First-principles data

At the PBE0-D3(BJ) level, the gas-phase reaction ZrBr4 + HF → ZrFBr3 + HBr shows an absolute value of the TS imaginary frequency of 495 cm-1, an interatomic distance between fluorine and hydrogen in the transition state, for the bond that breaks of 1.244 Å, an interatomic distance between zirconium and bromine in the transition state, for the bond that breaks of 2.855 Å, a forming Br-H bond length in the transition state of 1.611 Å and a forming Zr-F bond length in the transition state of 2.068 Å.
At the PBE0-D3(BJ) level, the gas-phase reaction Ta(NtBu)(NEtMe)3 + H2O → Ta(NtBu)(NEtMe)2(OH) + HNEtMe shows an absolute value of the TS imaginary frequency of 408 cm-1, an interatomic distance between oxygen and hydrogen in the transition state, for the bond that breaks of 1.098 Å, an interatomic distance between tantalum and nitrogen in the transition state, for the bond that breaks of 2.156 Å, a forming N-H bond length in the transition state of 1.431 Å and a forming Ta-O bond length in the transition state of 2.317 Å.
At the PBE0-D3(BJ) level, the gas-phase reaction BiH3 → BiH + H2 shows an absolute value of the TS imaginary frequency of 1036 cm-1, an interatomic distance between bismuth and hydrogen in the transition state, for the bond that breaks of 1.897 Å and a length of the incipient H-H bond at the saddle point of 1.054 Å.
At the PBE0-D3(BJ) level, the gas-phase reaction GeH3(OEt) → GeH3(OH) + C2H4 shows an absolute value of the TS imaginary frequency of 1880 cm-1, an interatomic distance between carbon and hydrogen in the transition state, for the bond that breaks of 1.422 Å, an interatomic distance between oxygen and carbon in the transition state, for the bond that breaks of 1.846 Å and a forming O-H bond length in the transition state of 1.235 Å.
According to PBE0-D3(BJ), the gas-phase reaction Ta(NtBu)(NMe2)3 + H2 → Ta(NtBu)H(NMe2)2 + HNMe2 has an absolute value of the TS imaginary frequency of 1088 cm-1, a d(H-H) of the breaking bond in the transition state of 0.980 Å, an interatomic distance between tantalum and nitrogen in the transition state, for the bond that breaks of 2.135 Å, a forming N-H bond length in the transition state of 1.378 Å and a forming Ta-H bond length in the transition state of 2.053 Å.
At the PBE0-D3(BJ) level, the gas-phase reaction SiH3I → SiH2 + HI shows an absolute value of the TS imaginary frequency of 592 cm-1, an interatomic distance between silicon and hydrogen in the transition state, for the bond that breaks of 2.435 Å, an interatomic distance between silicon and iodine in the transition state, for the bond that breaks of 2.965 Å and a forming I-H bond length in the transition state of 1.634 Å.
At the PBE0-D3(BJ) level, the gas-phase reaction AsH2(NEtMe) → AsH2(NHMe) + C2H4 shows an absolute value of the TS imaginary frequency of 1116 cm-1, an interatomic distance between carbon and hydrogen in the transition state, for the bond that breaks of 1.720 Å, an interatomic distance between nitrogen and carbon in the transition state, for the bond that breaks of 1.556 Å and a forming N-H bond length in the transition state of 1.145 Å.
At the PBE0-D3(BJ) level, the gas-phase reaction BH2F → BH + HF shows an absolute value of the TS imaginary frequency of 373 cm-1, an interatomic distance between boron and hydrogen in the transition state, for the bond that breaks of 1.545 Å, an interatomic distance between boron and fluorine in the transition state, for the bond that breaks of 2.029 Å and a forming F-H bond length in the transition state of 1.021 Å.
At the PBE0-D3(BJ) level, the gas-phase reaction TiCp2Me2 + H2O → TiCpMe2(OH) + CpH shows an absolute value of the TS imaginary frequency of 1090 cm-1, an interatomic distance between oxygen and hydrogen in the transition state, for the bond that breaks of 1.290 Å, an interatomic distance between titanium and carbon in the transition state, for the bond that breaks of 3.723 Å, a forming C-H bond length in the transition state of 1.344 Å and a forming Ti-O bond length in the transition state of 1.959 Å.
According to PBE0-D3(BJ), the gas-phase reaction SnH3(NEtMe) → SnH2 + HNEtMe has an absolute value of the TS imaginary frequency of 1324 cm-1, an interatomic distance between tin and hydrogen in the transition state, for the bond that breaks of 1.771 Å, an interatomic distance between tin and nitrogen in the transition state, for the bond that breaks of 2.168 Å and a forming N-H bond length in the transition state of 1.637 Å.
According to PBE0-D3(BJ), the gas-phase reaction BBr3 + HF → BFBr2 + HBr has an absolute value of the TS imaginary frequency of 876 cm-1, an interatomic distance between fluorine and hydrogen in the transition state, for the bond that breaks of 1.160 Å, an interatomic distance between boron and bromine in the transition state, for the bond that breaks of 2.195 Å, a forming Br-H bond length in the transition state of 1.695 Å and a forming B-F bond length in the transition state of 1.526 Å.
According to PBE0-D3(BJ), the gas-phase reaction Ti(CH3)2Cp2 → Ti(CH2)Cp2 + CH4 has a transition-state imaginary frequency, given as a positive number of 1236 cm-1, a C-H separation at the saddle point for the dissociating bond of 1.578 Å, a Ti-C separation at the saddle point for the dissociating bond of 2.416 Å and a C-H bond length in the transition state (forming bond) of 1.385 Å.
At the PBE0-D3(BJ) level, the gas-phase reaction Y(OtBu)3 → Y(OH)(OtBu)2 + Me2C=CH2 shows an absolute value of the TS imaginary frequency of 2000 cm-1, an interatomic distance between carbon and hydrogen in the transition state, for the bond that breaks of 1.397 Å, an interatomic distance between oxygen and carbon in the transition state, for the bond that breaks of 1.883 Å and a forming O-H bond length in the transition state of 1.241 Å.
At the PBE0-D3(BJ) level, the gas-phase reaction Si2H6 + H2O → SiH3(OH) + SiH4 shows an absolute value of the TS imaginary frequency of 579 cm-1, an interatomic distance between oxygen and hydrogen in the transition state, for the bond that breaks of 1.060 Å, a d(Si-Si) of the breaking bond in the transition state of 2.769 Å, a forming Si-H bond length in the transition state of 2.100 Å and a forming Si-O bond length in the transition state of 1.851 Å.
According to PBE0-D3(BJ), the gas-phase reaction Al(CH3CH(CH3)O)(C2H5)2 → AlH(CH3CH(CH3)O)(C2H5) + C2H4 has a transition-state imaginary frequency, given as a positive number of 644 cm-1, a C-H separation at the saddle point for the dissociating bond of 1.741 Å, an Al-C separation at the saddle point for the dissociating bond of 2.142 Å and an Al-H bond length in the transition state (forming bond) of 1.676 Å.
At the PBE0-D3(BJ) level, the gas-phase reaction Ti(NEtMe)4 → TiH(NEtMe)3 + MeN=CHMe shows an absolute value of the TS imaginary frequency of 122 cm-1, an interatomic distance between carbon and hydrogen in the transition state, for the bond that breaks of 2.092 Å, an interatomic distance between titanium and nitrogen in the transition state, for the bond that breaks of 2.481 Å and a forming Ti-H bond length in the transition state of 1.782 Å.
According to PBE0-D3(BJ), the gas-phase reaction W(OEt)6 + H2O → W(OH)(OEt)5 + EtOH has an absolute value of the TS imaginary frequency of 657 cm-1, an interatomic distance between oxygen and hydrogen in the transition state, for the bond that breaks of 1.161 Å, an interatomic distance between tungsten and oxygen in the transition state, for the bond that breaks of 2.194 Å, a forming O-H bond length in the transition state of 1.209 Å and a forming W-O bond length in the transition state of 2.238 Å.
At the PBE0-D3(BJ) level, the gas-phase reaction SnCp2 + H2O → SnCp(OH) + CpH shows an absolute value of the TS imaginary frequency of 1030 cm-1, an interatomic distance between oxygen and hydrogen in the transition state, for the bond that breaks of 1.316 Å, an interatomic distance between tin and carbon in the transition state, for the bond that breaks of 3.612 Å, a forming C-H bond length in the transition state of 1.332 Å and a forming Sn-O bond length in the transition state of 2.158 Å.
At the PBE0-D3(BJ) level, the gas-phase reaction SiH3(NiPr2) → SiH2 + HNiPr2 shows an absolute value of the TS imaginary frequency of 1538 cm-1, an interatomic distance between silicon and hydrogen in the transition state, for the bond that breaks of 1.600 Å, an interatomic distance between silicon and nitrogen in the transition state, for the bond that breaks of 1.878 Å and a forming N-H bond length in the transition state of 1.403 Å.
According to PBE0-D3(BJ), the gas-phase reaction SiH3Me + H2O → SiH3(OH) + CH4 has an absolute value of the TS imaginary frequency of 1331 cm-1, an interatomic distance between oxygen and hydrogen in the transition state, for the bond that breaks of 1.175 Å, an interatomic distance between silicon and carbon in the transition state, for the bond that breaks of 2.205 Å, a forming C-H bond length in the transition state of 1.424 Å and a forming Si-O bond length in the transition state of 1.892 Å.
At the PBE0-D3(BJ) level, the gas-phase reaction B(nBu)Cl2 → BHCl2 + C4H8 (C4H8: 1-butene) shows an absolute value of the TS imaginary frequency of 230 cm-1, an interatomic distance between carbon and hydrogen in the transition state, for the bond that breaks of 1.895 Å, an interatomic distance between boron and carbon in the transition state, for the bond that breaks of 1.795 Å and a forming B-H bond length in the transition state of 1.218 Å.
According to PBE0-D3(BJ), the gas-phase reaction Ta(NEt)(OtBu)3 → Ta(NEt)(OH)(OtBu)2 + Me2C=CH2 has an absolute value of the TS imaginary frequency of 1365 cm-1, an interatomic distance between carbon and hydrogen in the transition state, for the bond that breaks of 1.237 Å, an interatomic distance between oxygen and carbon in the transition state, for the bond that breaks of 2.263 Å and a forming O-H bond length in the transition state of 1.463 Å.
At the PBE0-D3(BJ) level, the gas-phase reaction Mo(EtCp)2H2 + NH3 → Mo(EtCp)H2(NH2) + EtCpH shows an absolute value of the TS imaginary frequency of 1214 cm-1, an interatomic distance between nitrogen and hydrogen in the transition state, for the bond that breaks of 1.390 Å, an interatomic distance between molybdenum and carbon in the transition state, for the bond that breaks of 3.031 Å, a forming C-H bond length in the transition state of 1.302 Å and a forming Mo-N bond length in the transition state of 2.136 Å.
According to PBE0-D3(BJ), the gas-phase reaction Te(OMe)2 → TeH(OMe) + HCHO has an absolute value of the TS imaginary frequency of 358 cm-1, an interatomic distance between carbon and hydrogen in the transition state, for the bond that breaks of 1.322 Å, an interatomic distance between tellurium and oxygen in the transition state, for the bond that breaks of 2.337 Å and a forming Te-H bond length in the transition state of 1.937 Å.